Simulation summary

Crystal; Case; Theory; Remark; Distortion energy of the surface on adsorption [eV]; Deformation energy of the adsorbate [eV]; Adsorbate-surface interaction energy relative to the deformed fragments [eV]; Dispersion component of the adsorption energy from the nonlocal correlation functional [eV]
dicobalt hexacarbonyl tert-butylacetylene adsorbed on bare GaN(10-10); molecularly adsorbed at 0.55 per nm²; r2SCAN+rVV10; at best metastable, as a reacted form is lower in r2SCAN+rVV10; 2.45; 3.27; -9.81; -1.06
CoCp2 adsorbed on hydroxylated monoclinic HfO2(001), with 7.6 bridging OH per nm²; molecularly adsorbed at 0.95 per nm²; r2SCAN+rVV10; -; 0.09; 0.05; -0.87; -0.50